{"formula": "Cs2CuNbSe4", "sg": "Fddd", "xc": "r2SCAN+rVV10", "mean Bader atomic volume of cesium [Å³]": 38.9, "mean Bader atomic volume of copper [Å³]": 15.0, "mean Bader atomic volume of niobium [Å³]": 15.4, "mean Bader atomic volume of selenium [Å³]": 38.8}
{"formula": "In3IrSn", "sg": "C2/m", "xc": "r²SCAN", "ε2^inter(0.5 eV)": 79, "ε2^inter(0.75 eV)": 59, "ε2^inter(1 eV)": 45, "ε2^inter(1.25 eV)": 37, "ε2^inter(1.5 eV)": 27, "ε2^inter(2 eV)": 17}
{"formula": "BN", "sg": "P63/mmc", "xc": "HSE", "calculated band gap Eg [eV]": 4.76, "lab value": "band gap 5.95 eV (hexagonal, single crystal, direct, estimated from experiment)"}
{"formula": "AuCaPd2", "sg": "R-3m", "xc": "r²SCAN", "ε2^inter(0.5 eV)": 47, "ε2^inter(0.75 eV)": 30, "ε2^inter(1 eV)": 32, "ε2^inter(1.25 eV)": 37, "ε2^inter(1.5 eV)": 30, "ε2^inter(2 eV)": 20}
{"formula": "perovskite KCuF3", "sg": "I4/mcm", "xc": "r2SCAN+U", "energy above the ground-state hull [meV per atom]": 0.0, "crystallographic density Dx [g/cm3]": 3.98}
{"formula": "Ba2Zn2In", "sg": "Cmmm", "xc": "r²SCAN", "CIELAB lightness": 83, "CIELAB a* (+ red, − green)": -5, "CIELAB b*": 6, "metric chroma C*ab": 8}
{"formula": "Al4Nb2Zr", "sg": "I4/mmm", "xc": "r²SCAN", "avg. Im ε_inter for λ from 800 to 2500 nm": 46}
{"formula": "vanadium(III) oxyfluoride", "sg": "Pnma", "xc": "r2SCAN+U", "shortest V–O distance [Å]": 2.01, "shortest V–F distance [Å]": 2.08}
{"formula": "Co4GaSe8", "sg": "F-43m", "xc": "r²SCAN", "second-order elastic constant C11 [GPa]": 101, "second-order elastic constant C12 [GPa]": 56.3, "second-order elastic constant C44 [GPa]": 15.8}
{"formula": "Hf2SbTe2", "sg": "R-3m", "xc": "r2SCAN+rVV10", "hafnium 5d density of states at the Fermi energy per eV per hafnium atom": 0.61, "antimony 5s density of states at the Fermi energy per eV per antimony atom": 0.010, "antimony 5p density of states at the Fermi energy per eV per antimony atom": 0.080, "tellurium 5s density of states at the Fermi energy per eV per tellurium atom": 0.004, "tellurium 5p density of states at the Fermi energy per eV per tellurium atom": 0.14}
{"formula": "C12H14Cl8N2Sb2", "sg": "P-1", "xc": "r2SCAN+rVV10", "5p orbital population per Sb atom (occupied states)": 1.6, "occupied Sb 5p band centre relative to the VBM [eV]": -3.76, "2p orbital population per C atom (occupied states)": 2.7, "occupied C 2p band centre relative to the VBM [eV]": -5.59, "3p orbital population per Cl atom (occupied states)": 5.5, "occupied Cl 3p band centre relative to the VBM [eV]": -2.20}
{"formula": "La6N3S2Se", "sg": "C2/m", "xc": "r²SCAN", "resistivity × MFP, worst axis [×10⁻¹⁶ Ω m²]": 25.9}
{"formula": "LuO7Rb3Si2", "sg": "P63/mmc", "xc": "HSE", "calculated minimum vertical gap between the valence and conduction bands [eV]": 5.38, "calculated SOC-corrected band gap [eV]": 5.38}
{"formula": "In2Se6Ta2Ti", "sg": "C2/m", "xc": "HSE", "calculated band gap Eg [eV]": 0.00}
{"formula": "As4Cu3PdSr2", "sg": "P-4m2", "xc": "r²SCAN", "resistivity × MFP, worst axis [×10⁻¹⁶ Ω m²]": 30.4}
{"formula": "strontium orthoborate", "sg": "R-3c", "xc": "r²SCAN", "mean Bader atomic volume of strontium [Å³]": 16.6, "mean Bader atomic volume of boron [Å³]": 1.6, "mean Bader atomic volume of oxygen [Å³]": 15.9}